Computed values

| compound | symmetry | case | method | remark | result |
|---|---|---|---|---|---|
| wurtzite AlN | P6₃mc | nitrogen on the aluminum site, charge 0, atom: N with 3 Al at 1.80 to 1.81 Å, 3.1 Å from the defect | DFT (r2SCAN) | - | net Bader charge on N in the ground state -2.31 e; N Bader charge variation ΔQ with respect to the perfect lattice 0.09 e |
| SiO₂(101) (α-cristobalite, 4.9 NH₂ nm⁻²) | - | surface N atom (bonded to 2 H and Si; 0.4 Å below the surface's top heavy atom; one of 4 alike) | r2SCAN on r2SCAN+rVV10 geometries | one of several forms of this termination; the surface is metastable, as it has a lower form | N Bader charge (ground state) -1.64 e; Bader charge on N in the core-hole state, including the charge of the hole -1.41 e |
| amorphous Si3N4 with 4.3 NH2 and 4.3 NH per nm² | - | surface N atom (bonded to 2 H and 2 Si; donating an H bond to O; 1.0 Å below the adsorbate-free surface's top heavy atom) beside reacted hexafluoroacetylacetone (enol) (split into C5HF6O2 (with no bond to the surface) and H (on N)), coverage 0.86 per nm² | r2SCAN on r2SCAN+rVV10 geometries | one small patch, and a learned potential made the glass; the surface is metastable, as it has a lower form; other products may be lower | N Bader charge (ground state) -1.78 e; Bader charge on N in the core-hole state, including the charge of the hole -1.57 e |
| wurtzite GaN | P6₃mc | nitrogen vacancy next to phosphorus at the nitrogen position, in the q = -1 charge state | DFT (r2SCAN) | - | ⟨q_Bader⟩ over 2 N atoms at 3.4 Å from the defect centre -1.59 e; Bader charge on a single N atom at 4.1 Å from the defect centre -1.62 e; ⟨q_Bader⟩ over 2 N atoms at 4.2 Å from the defect centre -1.61 e; ⟨q_Bader⟩ over 2 N atoms at 4.4 Å from the defect centre -1.60 e; Bader charge on a single Ga atom at 5.9 Å from the defect centre 1.61 e |
| non-crystalline Al₂O₃ carrying 7.2 OH per nm² of surface | - | N atom (bonded to 2 C, and to Al of the surface) of intact adsorbed pyridine, adsorbate coverage of 0.90 per nm² | r2SCAN on r2SCAN+rVV10 geometries | one small patch, and a learned potential made the glass; the surface is metastable, as it has a lower form | N Bader charge (ground state) -1.43 e; Bader charge on N in the core-hole state, including the charge of the hole -1.25 e; gain in QTAIM electron population of the adsorbate due to the core hole (exaggerates the charge transfer) 0.10 |
| bare Ru(0001) surface | - | N atom (bonded to H, C and N, and to Ru of the surface) of intact adsorbed 1,2,4-triazole, adsorbate coverage of 0.99 per nm² | r2SCAN on r2SCAN+rVV10 geometries | - | N Bader charge (ground state) -0.83 e; Bader charge on N in the core-hole state, including the charge of the hole -0.94 e; gain in QTAIM electron population of the adsorbate due to the core hole (exaggerates the charge transfer) 0.75 |
| clean Si(100)-p(2×2) surface with asymmetric dimers | - | N atom (in C2H6N; bonded to 2 C, and to Si of the surface) of the adsorbed product of the step SiMe3(NMe2) → SiMe3* + NMe2*, adsorbate coverage of 0.85 per nm² | r2SCAN on r2SCAN+rVV10 geometries | the product may have lower forms | N Bader charge (ground state) -1.57 e; Bader charge on N in the core-hole state, including the charge of the hole -1.35 e; gain in QTAIM electron population of the adsorbate due to the core hole (exaggerates the charge transfer) 0.17 |
| bare Ir(111) surface | - | N atom (bonded to 2 C and Hf; one of 2 alike) of intact adsorbed Hf(NMe2)4, adsorbate coverage of 0.98 per nm² | r2SCAN on r2SCAN+rVV10 geometries | - | N Bader charge (ground state) -1.27 e; Bader charge on N in the core-hole state, including the charge of the hole -1.18 e; gain in QTAIM electron population of the adsorbate due to the core hole (exaggerates the charge transfer) 0.60 |
| amino-functionalized (001) facet of monoclinic-phase HfO₂, carrying 3.8 NH₂ bridges and 3.8 OH bridges per nm² | - | surface N atom (bonded to H and 2 Hf, and to Mo of the adsorbate; level with the adsorbate-free surface's top heavy atom) beside the adsorbed product of the step N-H* + MoO2Cl2 → N-MoO2Cl* + HCl, adsorbate coverage of 0.95 per nm² | r2SCAN on r2SCAN+rVV10 geometries | the surface is metastable, as it has a lower form; the product may have lower forms | N Bader charge (ground state) -1.47 e; Bader charge on N in the core-hole state, including the charge of the hole -1.34 e |